Calculated properties

the surface reaction SiH(CH3)3_ads → Si(CH3)3_ads + H_ads on Mo(110) with 10.7 × 10¹⁴ cm⁻² of preadsorbed O (periodic surface cell of 1.12 square nanometres) was studied in optB88-vdW//rev-vdW-DF2 (remark: the same calculation in rev-vdW-DF2 missed its lab check on clean surfaces' barriers; the layer has a lower arrangement that the search missed; the barrier may be too high, as the path starts above the reactants' lowest state; the saddle has no imaginary mode on a rigid slab; any barrier to entering the layer is left out), where its ETS − E(gas-phase reactant) equals -0.33 eV. Within optB88-vdW//rev-vdW-DF2, acac loss from adsorbed Ru(acac)2(CO)2, giving Ru(acac)(CO)2* and acac*, over Ru(10-15) at a precoverage of 5.9 CO per nm² (1.69 nm² cell, acac: acetylacetonate) (remark: the same calculation in rev-vdW-DF2 missed its lab check on clean surfaces' barriers; any barrier to entering the layer is left out; DFT didn't follow the whole path) is found to have an ETS − E(gas-phase reactant) of -1.68 eV. Within RPBE//rev-vdW-DF2, the reaction Rh(hfac)(CO)2* → Rh(CO)2* + hfac* on Rh(211) precovered with 5.6 CO per nm² (1.78 nm² cell, hfac: hexafluoroacetylacetonate) (remark: the barrier may be too high, as the path starts above the reactants' lowest state; DFT didn't follow the whole path) is found to have an ETS − E(gas-phase reactant) of 2.59 eV. hydrogen loss from adsorbed H2O (H2O* → OH* + H*) on the Ir(111) slab carrying 1.9 preadsorbed C5H4Me groups per nm² (periodic surface cell of 1.61 square nanometres) was studied in optB88-vdW//rev-vdW-DF2 (remark: the same calculation in rev-vdW-DF2 missed its lab check on clean surfaces' barriers; any barrier to entering the layer is left out), where its ETS − E(gas-phase reactant) equals 0.28 eV.